First-principles data

[DFT (PBEsol)] ScZnAlO4 [R3m], -2.4% uniaxial strain along [0001] (remark: without LO-TO splitting): top zone-centre optical mode = 732 cm^-1
[hybrid DFT (HSE06)] CrB-type scandium monosilicide [Cmcm], at 7.5 GPa (remark: without LO-TO splitting): top zone-centre optical mode = 440 cm^-1
[DFT (r2SCAN)] ordered Mg₀.₂₅Zn₀.₇₅GeAs₂ [P1] (remark: without LO-TO splitting): top zone-centre optical mode = 316 cm^-1
[hybrid DFT (HSE06)] InAgPtSc [F4̄3m] (remark: without LO-TO splitting): top zone-centre optical mode = 213 cm^-1
[DFT (r2SCAN)] L12 Pt₃Fe, -1.5% uniaxial strain along [110] (remark: not the ground state; without LO-TO splitting): top zone-centre optical mode = 196 cm^-1
[DFT (r2SCAN)] RhLi₂O₂F [P3̄m1] (remark: without LO-TO splitting): top zone-centre optical mode = 594 cm^-1
[PET-OMAD-S (machine-learned potential)] CaAuZn3 [I4mm] (remark: without LO-TO splitting): top zone-centre optical mode = 200 cm^-1
[PET-OMat-S (machine-learned potential)] MoCr7 [I4/mmm] (remark: without LO-TO splitting): top zone-centre optical mode = 315 cm^-1
[DFT (LDA)] magnesium nitride [P6₃/mmc], -2.25% biaxial strain in the (0001) plane, other dimensions held (remark: without LO-TO splitting): top zone-centre optical mode = 726 cm^-1
[hybrid DFT (HSE06)] InNi₂Pd [P4/mmm] (remark: doubtful: it relaxed to a cell whose proportions differ from the given one's by over 8%; without LO-TO splitting): top zone-centre optical mode = 213 cm^-1
[MACE-MPA-0 (machine-learned potential)] BiAu₄In₄Sb₃ [P4̄3m] (remark: without LO-TO splitting): top zone-centre optical mode = 121 cm^-1
[hybrid DFT (HSE06)] VTlK₂Se₄ [I4̄2m], +1% uniaxial strain along [001] (remark: without LO-TO splitting): top zone-centre optical mode = 380 cm^-1